Calculated properties

| crystal | space group | case | theory | remark | result |
|---|---|---|---|---|---|
| W3Se2Te4 | P3m1, No. 156 | As_Se center (site 2 of 2), 1 in every 8 substituted | r2SCAN+rVV10 | doubtful: the moment doesn't fit the electron count, so bands are partly filled on this k-mesh | net spin moment of the cell 0.693 μB; largest spin moment on one atom 0.077 μB |
| K2MnCl6 | Fm-3m, No. 225 | S_Cl center, 1 in every 24 substituted | PBEsol | - | net spin moment of the cell 11 μB; largest spin moment on one atom 2.667 μB |
| Mg5VO6 | C2/m, No. 12 | F_i^0 center, 36 atoms/cell | r2SCAN+D3(BJ) | - | net spin moment of the cell 8 μB; largest spin moment on one atom 2.346 μB |
| Sr2SnO4 | Pbam, No. 55 | In_Sn center, 1 in every 4 substituted | PBEsol | - | net spin moment of the cell 1 μB; largest spin moment on one atom 0.142 μB |
| HfGeO4 | I41/a | Li substituting for Ge, 1 in 8 | PBEsol | - | net spin moment of the cell 3 μB; largest spin moment on one atom 0.418 μB |
| BaAg2TiF8 | P2/m, No. 10 | titanium-site vanadium, 1 in every 4 substituted | PBEsol | - | net spin moment of the cell 1 μB; largest spin moment on one atom 0.818 μB |
| In2B5N7 | Cm | Si substituting for B (site 4 of 5), 1 in 15 | r²SCAN | doubtful | net spin moment of the cell 0.926 μB |
| BaRhBiO6 | P312, No. 149 | Bi_i^0 center, 27 atoms/cell | PBEsol | - | net spin moment of the cell 1 μB; largest spin moment on one atom 0.186 μB |